{"compound": "amorphous SiO2 with 4.1 OH/nm²", "system": "reaction O-H* + O-Ni(C5H5)* → (O)2Ni* + CpH (later ligand exchange; following O-H* + NiCp2 → O-Ni(C5H5)* + CpH; the grafted Ni is bonded to one O and one OH of the surface), 1.45 nm² cell", "method": "transition-state theory on RPBE//r²SCAN+rVV10", "remark": "r2SCAN+rVV10 missed its lab check on barriers; a higher saddle may lie on the way; a lower path may exist; one patch of a glass that a learned potential made", "log10 of the rate coefficient for crossing the barrier, in s⁻¹, at 100 °C": -3.9, "log10 of the rate coefficient for crossing the barrier, in s⁻¹, at 200 °C": -0.4, "log10 of the rate coefficient for crossing the barrier, in s⁻¹, at 300 °C": 1.9, "log10 of the rate coefficient for crossing the barrier, in s⁻¹, at 400 °C": 3.5}
{"compound": "a-Si3N4 slab carrying 4.3 F and 4.3 NH per nm² of surface", "system": "etch step (*N)2(*NH)SiF + HF(g) + NH3(g) → (*N)2SiF2···*NH2 + NH3(g) (HF adding across the Si-N back bond (to *NH), with NH3 as the proton's relay), at the Si that starts bonded to F at 1.59, N at 1.69, N at 1.80 and N at 1.84 Å, 1.16 nm² cell", "method": "transition-state theory on RPBE//r²SCAN+rVV10", "remark": "r2SCAN+rVV10 missed its lab check on barriers; its edge-sharing tetrahedra may be unusually reactive; one patch of a glass that a learned potential made; one site of one small amorphous model; other bonds change too; the surface is metastable, as it has a lower form", "common logarithm of the rate coefficient in s⁻¹ for crossing the barrier from the adsorbed state at 25 °C": 1.4, "common logarithm of the rate coefficient in s⁻¹ for crossing the barrier from the adsorbed state at 250 °C": 6.2, "common logarithm of the rate coefficient in s⁻¹ for crossing the barrier from the adsorbed state at 600 °C": 8.7}
{"compound": "otherwise clean Ge(001)-2×1 with its in-plane lattice constant strained by −3.0%", "system": "reaction SiH2* → SiH* + H* (decomposition of an adsorbed fragment; the group's H moves to a surface Ge atom that is bonded to its site) bridging neighbouring atoms of two dimers in one row (Ge and Ge), 2.41 nm² cell", "method": "transition-state theory on rev-vdW-DF2//r²SCAN+rVV10", "remark": "r2SCAN+rVV10 missed its lab check on barriers; a state with two lone dangling bonds may have a lower, spin-polarized form", "log10 of the rate coefficient for crossing the barrier, in s⁻¹, at 300 °C": 3.9, "log10 of the rate coefficient for crossing the barrier, in s⁻¹, at 400 °C": 5.3, "log10 of the rate coefficient for crossing the barrier, in s⁻¹, at 500 °C": 6.3}